Simulation summary

At the hybrid DFT (HSE06) level, an O atom (bonded to 2 Si at 1.62 to 1.69 Å and 1 Hf at 2.40 Å; 2.5 Å from the defect's centre; 0.8 Å into the amorphous SiO2 from the interface) at an O vacancy with added F (charge +1; 0.1 Å into the amorphous HfO2 from the interface) in a stack of amorphous HfO2 on amorphous SiO2 (remark: one small model of the interface) shows a ground-state intrinsic atomic orbital (IAO) charge on the oxygen atom of -0.89 e. According to hybrid DFT (HSE06), an O atom (bonded to 2 Si at 1.62 to 1.63 Å with an angle of 125°; 2.5 Å into the amorphous SiO2 from the SiO2/HfO2 interface nearest the channel's upper face) in a stack of Al-doped HfO2/SiO2/Si(001) (remark: one small model of the interface) has a ground-state intrinsic atomic orbital (IAO) charge on the oxygen atom of -0.92 e. According to hybrid DFT (HSE06), an O atom (bonded to 2 Si at 1.62 Å with an angle of 144°; 5.5 Å into the amorphous SiO2 from the interface) in a stack of model structure 2 for the SiO2-on-Si(111) system (remark: one small model of the interface) has a ground-state intrinsic atomic orbital (IAO) charge on the oxygen atom of -0.92 e. At the hybrid DFT (HSE06) level, an O atom (bonded to 3 Al at 1.73 to 1.89 Å; 2.9 Å from the defect's centre; 3.2 Å into the amorphous Al2O3 from the interface) at an O vacancy with added N (charge -1; 5.3 Å into the amorphous Al2O3 from the interface) in a stack of a-Al2O3 on a-In3GaZn2O8 (remark: one small model of the interface) shows a ground-state intrinsic atomic orbital (IAO) charge on the oxygen atom of -0.91 e. At the hybrid DFT (HSE06) level, an O atom (bonded to 2 Hf at 2.01 to 2.12 Å and 1 Al at 2.04 Å; 2.3 Å from the defect's centre; 1.0 Å into the amorphous HfO2 from the interface) at an O vacancy (charge 0; 1.0 Å into the amorphous Al2O3 from the interface) in a stack of a-HfO2 on a-Al2O3 (remark: one small model of the interface) shows a ground-state intrinsic atomic orbital (IAO) charge on the oxygen atom of -0.81 e. At the hybrid DFT (HSE06) level, an O atom (bonded to 2 Si at 1.77 to 1.79 Å and 1 Al at 1.91 Å; 4.6 Å from the defect's centre; 0.4 Å into the amorphous Al2O3 from the interface) at an O vacancy (charge +2; 0.6 Å into the amorphous Al2O3 from the interface) in a stack of amorphous Al2O3 on amorphous SiO2 (remark: one small model of the interface) shows a ground-state intrinsic atomic orbital (IAO) charge on the oxygen atom of -0.85 e. According to hybrid DFT (HSE06), an O atom (bonded to 1 H at 1.00 Å and 2 Al at 1.80 to 1.82 Å; bonded to the added H; 2.9 Å into the amorphous Al2O3 from the interface) at interstitial H (charge +1; 2.2 Å into the amorphous Al2O3 from the interface) in a stack of a-ZrO2 on a-Al2O3 (remark: one small model of the interface; includes a wider rearrangement of the stack) has a ground-state intrinsic atomic orbital (IAO) charge on the oxygen atom of -0.80 e. At the hybrid DFT (HSE06) level, an O atom (bonded to 1 H at 0.97 Å, 2 In at 2.13 to 2.18 Å and 1 Hf at 2.49 Å; bonded to the added H; 0.7 Å into the amorphous In2O3 from the interface) at an O vacancy with added 2 H (charge +4; 2.1 Å into the amorphous In2O3 from the interface) in a stack of a-HfO2 on a-In2O3 (remark: one small model of the interface; the passivant doesn't stay bonded at the defect) shows a ground-state intrinsic atomic orbital (IAO) charge on the oxygen atom of -0.74 e.